Computed values

* InAlSbP (Cm): LDA average distance between Sb and its 4 nearest neighbours 2.699 Å, average distance between P and its 4 nearest neighbours 2.470 Å
* ordered Sn0.25Ge0.25Si0.5O2 (P1, triclinic): PBEsol formation energy from the elements -2.17 eV per atom
* ordered Hf0.5Ti0.5Ge (P21/m, monoclinic), (010)-oriented surface, d_slab = 5.7 Å: PBEsol theoretical electronic band gap 0.00 eV
* HfSnO4 (Cmmm): HSE06@PBE theoretical lowest direct band-gap energy E_dir 4.197 eV